Simulation summary

When O vacancy (V_O) in an MIM stack of amorphous HfO2 with Pt(111) electrodes (distance to the outermost electrode plane 2.1 Å, interface 1, neighbours: 2 Hf, 1 Pt, sheet density 9.9×10¹³ cm⁻²) is calculated with PBEsol (remark: one site in one model), the Bader charge transfer from defect to electrode, in electrons gained by the electrode is 0.86. When interstitial H in a stack of monoclinic HfO2(010) between TiN(001) electrodes (4.2 Å from the electrode's outer plane at interface 1, in the monoclinic HfO2, 9.4×10¹³ per cm²) is calculated with HSE06 (remark: one site in one model; includes another atom's leaving its site), the Bader charge transfer from defect to electrode, in electrons gained by the electrode is -0.43, the d_min of the H atom (bond to Hf) is 1.97 angstrom and the Bader charge of the H atom is -0.58 e. When O_i in a stack of amorphous Al2O3 between W(110) electrodes at 6.2 excess O per square nanometre (1.4 Å from the terminating plane of the electrode at interface 1, density per area 8.8×10¹³ cm⁻²) is calculated with LAK (remark: one site in one model; unstable Bader basins), the Bader charge transfer from defect to electrode, in electrons gained by the electrode is -1.09 and the Bader charge of the O atom is -1.28 e. We ran LAK on O vacancy (V_O) in an MIM stack of amorphous HfO2 with W(110) electrodes (distance to the outermost electrode plane 1.3 Å, interface 2, neighbours: 1 Hf, 3 W, sheet density 8.8×10¹³ cm⁻²) (remark: one site in one model) and found that its Bader charge transfer from defect to electrode, in electrons gained by the electrode is 1.10. We ran r²SCAN on La on Hf's site in a stack of amorphous HfO2 between Ti3AlC(001) electrodes (2.7 Å from the electrode's outer plane at interface 1, at a site bonded to 1 Al + 5 O, 7.2×10¹³ per cm²) (remark: one site in one model) and found that its Bader charge transfer from defect to electrode, in electrons gained by the electrode is -0.14, its d_min of the La atom (bond to O) is 2.28 angstrom and its Bader charge of the La atom is 2.00 e. When O vacancy (V_O) in an MIM stack of amorphous HfO2 with Ru(0001) electrodes (distance to the outermost electrode plane 2.3 Å, interface 2, neighbours: 3 Hf, 1 Ru, sheet density 10.5×10¹³ cm⁻²) is calculated with r²SCAN (remark: one site in one model; the defect moves or rebonds away from this site; includes another atom's leaving its site), the Bader charge transfer from defect to electrode, in electrons gained by the electrode is 0.91 and the smallest hafnium–ruthenium distance spanning the vacancy is 3.30 angstrom. When Mg on Si's site in a stack of amorphous SiO2 between Mo(110) electrodes with 1.8 more O per nm² (3.2 Å from the electrode's outer plane at interface 1, in the amorphous SiO2, at a site bonded to 4 O, 8.9×10¹³ per cm²) is calculated with r²SCAN (remark: one site in one model; includes another atom's leaving its site), the Bader charge transfer from defect to electrode, in electrons gained by the electrode is -1.20, the d_min of the Mg atom (bond to O) is 1.84 angstrom and the Bader charge of the Mg atom is 1.76 e. When the Si site occupied by Ta in a stack of amorphous SiO2 between two TaN(001) contacts with an extra 4.0 O per nm² (2.2 Å from the outermost electrode plane at interface 1, site bonded to 4 O, 8.0×10¹³ cm⁻²) is calculated with PBEsol (remark: one site in one model; the defect moves or rebonds away from this site; includes another atom's leaving its site), the Bader charge transfer from defect to electrode, in electrons gained by the electrode is 0.49 and the Bader charge of the Ta atom is 2.83 e. When the H_O defect in an MIM stack of orthorhombic Hf0.5Zr0.5O2 between W(001) electrodes (distance to the outermost electrode plane 1.9 Å, interface 1, neighbours: 2 Hf, 1 W, sheet density 7.5×10¹³ cm⁻²) is calculated with r²SCAN (remark: one site in one model), the Bader charge transfer from defect to electrode, in electrons gained by the electrode is 0.31, the d_min of the H atom (bond to W) is 1.85 angstrom and the Bader charge of the H atom is -0.66 e. When F interstitial in an Ru(0001)-electroded amorphous Al2O3 stack (2.2 Å from the terminating plane of the electrode at interface 1, density per area 10.5×10¹³ cm⁻²) is calculated with HSE06 (remark: one site in one model; run without spin), the Bader charge transfer from defect to electrode, in electrons gained by the electrode is -0.62 and the Bader charge of the F atom is -0.87 e. We ran r²SCAN on Cl on O's site in a stack of amorphous HfO2 between TaN(001) electrodes with 4.8 more O per nm² (2.0 Å from the electrode's outer plane at interface 1, at a site bonded to 2 Hf + 1 Ta, 8.0×10¹³ per cm²) (remark: one site in one model) and found that its Bader charge transfer from defect to electrode, in electrons gained by the electrode is 0.41, its d_min of the Cl atom (bond to Ta) is 2.39 angstrom and its Bader charge of the Cl atom is -0.73 e. We ran LAK on an O vacancy in a stack of amorphous Ta2O5 sandwiched between TiN(001) electrodes (N = 8.6×10¹³ cm⁻², a-Ta2O5 site coordinated to 3 Ta, 9.0 Å from the electrode's outermost plane at interface 1) (remark: one site in one model; only metastable here) and found that its Bader charge transfer from defect to electrode, in electrons gained by the electrode is -0.04. We ran PBEsol on V_O defect in a stack of a-ZrO2 sandwiched between TiN(001) electrodes, with added O at an areal density of 5.2 nm⁻² (distance to the outermost electrode plane 1.9 Å, interface 1, neighbours: 1 Ti, 2 Zr, sheet density 8.6×10¹³ cm⁻²) (remark: one site in one model; only metastable here) and found that its Bader charge transfer from defect to electrode, in electrons gained by the electrode is 0.76. We ran LAK on H interstitial in an Mo(110)-electroded amorphous Al2O3 stack (1.3 Å from the terminating plane of the electrode at interface 1, density per area 8.9×10¹³ cm⁻²) (remark: one site in one model; unstable Bader basins) and found that its Bader charge transfer from defect to electrode, in electrons gained by the electrode is -0.36 and its Bader charge of the H atom is -0.55 e. We ran PBEsol on interstitial N in a stack of monoclinic HfO2(001) sandwiched between TaC(001) electrodes (2.0 Å from the terminating plane of the electrode at interface 1, density per area 7.5×10¹³ cm⁻²) (remark: one site in one model; the defect moves or rebonds away from this site) and found that its Bader charge transfer from defect to electrode, in electrons gained by the electrode is -1.16 and its Bader charge of the N atom is -1.54 e. We ran r²SCAN on the Al site occupied by Si in a stack of amorphous Al2O3 between two TiN(001) contacts with an extra 5.2 O per nm² (distance to the outermost electrode plane 2.2 Å, interface 1, neighbours: 1 N, 5 O, sheet density 8.6×10¹³ cm⁻²) (remark: one site in one model) and found that its Bader charge transfer from defect to electrode, in electrons gained by the electrode is 0.35, its d_min of the Si atom (bond to O) is 1.71 angstrom and its Bader charge of the Si atom is 3.28 e. When F on O's site in a stack of amorphous SiO2 between W(110) electrodes with 1.8 more O per nm² (3.0 Å from the electrode's outer plane at interface 1, at a site bonded to 1 Si + 2 W, 8.8×10¹³ per cm²) is calculated with PBEsol (remark: one site in one model; the defect moves or rebonds away from this site), the Bader charge transfer from defect to electrode, in electrons gained by the electrode is 0.57 and the Bader charge of the F atom is -0.87 e. We ran PBEsol on interstitial H in a stack of amorphous HfO2 and amorphous SiO2 between TiN(001) electrodes with 1.7 more O per nm² (2.3 Å from the electrode's outer plane at interface 2 (with the amorphous SiO2), 8.6×10¹³ per cm²) (remark: one site in one model) and found that its Bader charge transfer from defect to electrode, in electrons gained by the electrode is 0.42 and its Bader charge of the H atom is 0.64 e. When interstitial O in a stack of monoclinic HfO2(010) between Mo(110) electrodes (1.5 Å from the electrode's outer plane at interface 1, 9.4×10¹³ per cm²) is calculated with LAK (remark: one site in one model), the Bader charge transfer from defect to electrode, in electrons gained by the electrode is -0.99 and the Bader charge of the O atom is -1.38 e. We ran HSE06 on F on the O site of o-Hf0.5Zr0.5O2 sandwiched between TiN(111) electrodes having 5.6 more O per nm² (distance to the outermost electrode plane 1.3 Å, interface 2, neighbours: 3 Ti, 1 Zr, sheet density 6.3×10¹³ cm⁻²) (remark: one site in one model; run without spin) and found that its Bader charge transfer from defect to electrode, in electrons gained by the electrode is 0.49 and its Bader charge of the F atom is -0.87 e. When O interstitial in an Pt(111)-electroded amorphous ZrO2 stack (0.9 Å from the terminating plane of the electrode at interface 2, density per area 9.9×10¹³ cm⁻²) is calculated with HSE06 (remark: one site in one model; run without spin), the Bader charge transfer from defect to electrode, in electrons gained by the electrode is -0.90 and the Bader charge of the O atom is -0.97 e. When the O site occupied by N in a stack of amorphous SiO2 between two Ru(0001) contacts with an extra 1.1 O per nm² (N = 10.5×10¹³ cm⁻², a-SiO2 site coordinated to 2 Si, 4.4 Å from the electrode's outermost plane at interface 1) is calculated with LAK (remark: one site in one model), the Bader charge transfer from defect to electrode, in electrons gained by the electrode is -0.45 and the Bader charge of the N atom is -2.20 e.